Crystal & System & Theory & Remark & Result \\
\hline
a free-standing (100) film of 6 cation layers cut from monoclinic (P21/c) HfO2 & 1×2 cell, bare & r²SCAN+rVV10 & not checked against measurements & d_1,2 (cation layers numbered from the surface, mean of both surfaces) 2.189 angstrom; d_2,3 (cation layers numbered from the surface, mean of both surfaces) 2.786 angstrom; d_3,4 (cation layers numbered from the surface, mean of both surfaces) 2.233 angstrom \\
m-ZrO₂ (011) slab in vacuum (P21/c, 10 cation layers) & bare & r²SCAN+rVV10 & not checked against measurements & d_1,2 (cation layers numbered from the surface, mean of both surfaces) 1.287 angstrom; d_2,3 (cation layers numbered from the surface, mean of both surfaces) 2.272 angstrom; d_3,4 (cation layers numbered from the surface, mean of both surfaces) 1.507 angstrom; d_4,5 (cation layers numbered from the surface, mean of both surfaces) 2.168 angstrom; d_5,6 (cation layers numbered from the surface, mean of both surfaces) 1.534 angstrom \\
a free-standing (111) film of 3 cation layers cut from polar orthorhombic (Pca21) Hf0.5Zr0.5O2 & polar axis c, Hf and Zr in alternate planes, with 4 H2O taken up on each face and 1 × (H⁺ taken off on the positive face and H⁺ added on the negative face) per 45 Å² cell & r²SCAN+rVV10 & not checked against measurements & interplanar spacing of cation planes 1 and 2, indexed from the surface the polarization points toward 2.952 angstrom; interplanar spacing of cation planes 2 and 3, indexed from the surface the polarization points toward 2.939 angstrom \\